substitutional H on an O site (H_O) in low-density amorphous InGaZnO₄ (5.53 g/cm³) (charge state 0, H bonded to Ga (1.58 Å) and In (2.13 Å), closest O 2.59 Å away from H) was studied in r²SCAN (remark: a learned potential made the glass), where its Bader net charge on hydrogen equals -0.43 e.
an O vacancy holding one H in amorphous In-Ga-Zn oxide (In:Ga:Zn = 3:2:1) (charge 0, with H bonded to Ga at 1.64 Å, Zn at 1.68 Å, and 2.43 Å from the nearest O) was studied in r²SCAN (remark: a learned potential made the glass), where its Bader net charge on hydrogen equals -0.48 e.
Within r²SCAN, H trapped at a vacancy of N in niobium nitride (space group P-6m2, #187) (H coordination: 6 Nb + 2 N) is found to have a partial charge on hydrogen from Bader analysis of -0.60 e and a volume of the H atom's Bader basin of 5.7 Å^3.
V_OH defect (one H inside an O vacancy) in a-In-Ga-Zn-O with In:Ga:Zn = 1:4:1 (q = 0, H–Ga = 1.70 and 1.77 Å, nearest O at 2.20 Å from H) was studied in r²SCAN (remark: a learned potential made the glass), where its Bader net charge on hydrogen equals -0.48 e.
Within r²SCAN, V_OH defect (one H inside an O vacancy) in a-In-Ga-Zn-O with In:Ga:Zn = 5:1:6 (charge state 0, H bonded to Zn (1.58 Å) and In (2.00 Å), closest O 2.45 Å away from H) (remark: a learned potential made the glass) is found to have a Bader net charge on hydrogen of -0.43 e.
Within r²SCAN, Hᵢ migration in ruthenium dioxide (space group P4₂/mnm, #136) (at the top of the highest barrier on the 3D diffusion pathway, 1 O neighboring H) (remark: run without spin, though r2SCAN would give the crystal moments) is found to have a partial charge on hydrogen from Bader analysis of 0.57 e and a volume of the H atom's Bader basin of 1.3 Å^3.
Within r²SCAN, V_OH defect (one H inside an O vacancy) in a-In-Ga-Zn-O with In:Ga:Zn = 1:1:2 (defect charge 0, H lying 2.34 Å from the closest O and bound to Zn at 1.61 and 2.21 Å and to In at 2.34 Å) (remark: a learned potential made the glass) is found to have a Bader net charge on hydrogen of -0.44 e.
Within r²SCAN, H_i in a-In-Zn-O (In:Zn = 1:3) (q = 0, H bound to 3 Zn at 1.68/2.00/2.24 Å, closest H···O contact 2.14 Å) (remark: a learned potential made the glass) is found to have a Bader net charge on hydrogen of -0.16 e.
Within r²SCAN, Hᵢ migration in Ta₂AlC (space group P6₃/mmc, #194) (at the top of the highest barrier on the 3D diffusion pathway, 1 C neighboring H) is found to have a partial charge on hydrogen from Bader analysis of -0.19 e and a volume of the H atom's Bader basin of 2.3 Å^3.
Cleavage through a sheet of interstitial H in the (100) plane of molybdenum (space group Im-3m, #229) (Γ_H = 20.14 nm⁻² (2 per primitive 2D cell), cell charge q = 0, cleavage between atomic planes spaced by 1.58 Å, pre-cleavage state with H in the host) was studied in r²SCAN (remark: r2SCAN probably overstates the clean faces' magnetism), where its partial charge on hydrogen from Bader analysis equals -0.50 e, its closest H-Mo contact equals 1.959 Å and its dilation normal to the plane of the sheet equals 0.68 Å.
Within r²SCAN, an interstitial H atom in molybdenum mononitride (space group Pnma, #62) (most stable position, H coordination: 3 Mo + 4 N) is found to have a partial charge on hydrogen from Bader analysis of -0.16 e and a volume of the H atom's Bader basin of 2.3 Å^3.
Within r²SCAN, V_OH defect (one H inside an O vacancy) in a-In-Ga-Zn-O with In:Ga:Zn = 1:3:6 (charge state 0, H bonded to Ga (1.59 Å) and Zn (1.72 Å), closest O 2.29 Å away from H) (remark: a learned potential made the glass) is found to have a Bader net charge on hydrogen of -0.46 e.
an additional H atom in a-Pd₇₈Cu₆Si₁₆ (single cell, highest saddle point on the lowest-barrier percolation path, Pd neighbors at 1.70, 1.74 and 1.75 Å) was studied in r²SCAN (remark: a learned potential made the glass), where its H net atomic charge (Bader partitioning) equals -0.05 e, its approximate partial atomic volume of hydrogen equals 4.3 Å^3 and its maximum host-atom displacement (Pd atom) equals 0.18 Å.
Hᵢ migration in titanium disilicide (space group Cmcm, #63) (highest-energy transition state of (010) in-plane migration, H with 1 Ti and 3 Si neighbors) was studied in r²SCAN, where its partial charge on hydrogen from Bader analysis equals -0.62 e and its volume of the H atom's Bader basin equals 4.4 Å^3.
Within r²SCAN, one H sitting in an O vacancy of amorphous Ga-Zn oxide having Ga:Zn = 1:1 (q = 0, H–Zn = 1.67 and 1.68 Å, nearest O at 2.52 Å from H) (remark: a learned potential made the glass) is found to have a Bader net charge on hydrogen of -0.45 e.
V_OH defect (one H inside an O vacancy) in a-In-Ga-Zn-O with In:Ga:Zn = 1:2:1 (charge state q = 0, H with one Zn neighbor at 1.80 Å, In neighbors at 1.97 and 2.34 Å and the closest O 2.27 Å away) was studied in r²SCAN (remark: a learned potential made the glass), where its Bader net charge on hydrogen equals -0.45 e.
Interstitial H in W (space group Pm-3n) (another low site, H next to 4 W, 1.79 Å from the nearest ideal W site) was studied in r²SCAN, where its partial charge on hydrogen from Bader analysis equals -0.50 e and its volume of the H atom's Bader basin equals 3.3 Å^3.
Within r²SCAN, interstitial H in Nb2N (space group P-31m) (most stable site, H next to 6 Nb and 2 N) is found to have a partial charge on hydrogen from Bader analysis of -0.63 e and a volume of the H atom's Bader basin of 4.8 Å^3.
Within r²SCAN, one H sitting in an O vacancy of amorphous Sn-Zn oxide having Sn:Zn = 1:2 (defect charge 0, Sn–H bond of 1.71 Å, H to nearest O 2.48 Å) (remark: a learned potential made the glass) is found to have a Bader net charge on hydrogen of -0.32 e.
Hᵢ migration in dinickel silicide (space group Pnma, #62) (highest-energy transition state of (100) in-plane migration, H with 2 Ni and 2 Si neighbors) was studied in r²SCAN, where its partial charge on hydrogen from Bader analysis equals -0.40 e and its volume of the H atom's Bader basin equals 3.2 Å^3.
one H sitting in an O vacancy of amorphous Ga-Zn oxide having Ga:Zn = 2:1 (charge state 0, H bonded to Zn (1.71 Å) and Ga (1.76 Å), closest O 2.45 Å away from H) was studied in r²SCAN (remark: a learned potential made the glass), where its Bader net charge on hydrogen equals -0.49 e.
Within r²SCAN, an interstitial H atom in RuTi (space group Pm-3m, #221) (most stable position, H coordination: 2 Ru + 2 Ti) is found to have a partial charge on hydrogen from Bader analysis of -0.43 e and a volume of the H atom's Bader basin of 3.5 Å^3.
Interstitial H at the single Shockley stacking fault (4,2) on (0001) in silicon carbide (space group P6₃mc, #186) (6H polytype, Zhdanov symbol read towards the Si-terminated face, charge state q = +1) was studied in r²SCAN, where its net Bader charge on H at the most stable site in or next to the fault equals -0.03 e, its shortest H–host atom distance at the most energetically favorable site in or beside the fault equals 1.112 Å, its Q_Bader(H), far from the fault equals -0.03 e and its H nearest-neighbour distance far from the fault plane equals 1.112 Å.
an additional H atom in a-MoN (in one cell, at the most stable site, with nearby atoms N 1.03, Mo 2.48, N 2.61 Å away) was studied in r²SCAN (remark: a learned potential made the glass), where its H net atomic charge (Bader partitioning) equals 0.38 e, its approximate partial atomic volume of hydrogen equals 1.0 Å^3 and its maximum host-atom displacement (Mo atom) equals 0.19 Å.